Computed values

SnPb<sub>2</sub>Mg<sub>2</sub>S<sub>5</sub> (R3m, #160), uniaxial [0001] strain of +2.4% | r²SCAN | a-axis length 3.936 Å | c-axis lattice parameter 51.04 Å | density 5.398 g/cm³ | mean nearest-neighbour distance 2.779 Å | shortest Sn–neighbor distance in the first coordination shell 2.885 Å | d<sub>max</sub> from Sn to its first coordination shell 2.924 Å
Ga<sub>3</sub>Rh<sub>2</sub>IrSc<sub>3</sub> (P-62m, #189) | HSE (remark: doubtful: it includes the strain energy of another functional's geometry) | formation energy from the elements -1.00 eV/atom
ZrSrBa<sub>5</sub>O<sub>8</sub> (Immm, #71) | SOGGA | electron effective mass 0.65 m₀
AlCu<sub>2</sub> (Cmmm, #65) | SG4 | average DOS within approximately ±0.2 eV of the Fermi level 0.249 states/eV per atom
ZnMnIn<sub>2</sub>F<sub>6</sub> (Fm-3m, #225) | GGA-PBEsol (remark: without LO-TO splitting) | highest-frequency Γ mode without LO–TO splitting 455 cm^-1
open-framework Si (Si24) | RS-DDH | theoretical band gap 0.93 eV; vs experiment: band gap 1.3 eV (open-framework Si24, quasidirect)
ordered Sc<sub>3</sub>Al<sub>0.5</sub>Ga<sub>0.5</sub>N (Fm-3m, #225) | r²SCAN | density 3.880 g/cm³ | mean nearest-neighbour distance 2.375 Å | a-axis length 8.773 Å | average distance d<sub>avg</sub> from Ga to the 12 nearest atoms 3.102 Å | average distance d<sub>avg</sub> from Al to the 12 nearest atoms 3.102 Å
ordered Si<sub>0.5</sub>Ge<sub>0.5</sub> (Pmma, #51) | r²SCAN | d<sub>max</sub> from Ge to its first coordination shell 2.438 Å
K<sub>2</sub>TeBr<sub>4</sub> (I4/mmm, #139) | GGA-PBEsol | lowest zone-centre optic mode frequency (negative when imaginary) 35.48 cm^-1 | mean high-frequency relative permittivity 3.696 | zero-frequency electronic refractive index (directional average) 1.923 | birefringence (n<sub>e</sub> − n<sub>o</sub>) -0.409
Li2AcAlSe3S (Cm) | r2SCAN+D3(BJ)-ATM+SOC | theoretical direct band gap 2.933 eV
kesterite ZnAg<sub>2</sub>SiS<sub>4</sub>, uniaxial [110] strain of +0.8% | GGA-PBEsol (remark: without LO-TO splitting) | highest-frequency Γ mode without LO–TO splitting 487 cm^-1
Al<sub>2</sub>Co<sub>6</sub>Zr<sub>3</sub>Y (R3m, #160) | vdW-DF3-opt1 | atomic volume 14.3 Å³ per atom
Sc<sub>4</sub>Ba<sub>3</sub>O<sub>9</sub> (R-3, #148), under biaxial strain of +4.5% in the (11-20) plane, other dimensions fixed | HSE | theoretical direct band gap 4.874 eV
SnPbMg<sub>2</sub>Se<sub>4</sub> (Pmm2, #25) | GGA-PBEsol | electron effective mass 0.18 m₀
K2Cd2OSe2 (C2/m) | MS-PBEl | atomic volume 27.0 Å³ per atom
NiAs-type AlP (P6<sub>3</sub>/mmc, #194) | r²SCAN | atomic volume 16.0 Å³ per atom